## Pd5Te4 [P21/c]
the learned potential PET-MAD, at its own relaxed structure and not DFT's results
volume after relaxation with a machine learning potential: 22.65 Å3/atom
formation energy ΔEf with structures relaxed and evaluated by a machine-learned interatomic potential: -0.271 eV atom⁻¹
MLIP energy above competing phases (MLIP-relaxed structures): 128 meV atom⁻¹

## CoYB2O6 [R3, rhombohedral]
r²SCAN+U results
formation energy: -2.47 eV atom⁻¹